inverse spinel Mg2TiO4 (space group Imma)
functional: MACE-MPA-0 (machine-learned potential)
volume: 11 Å³/atom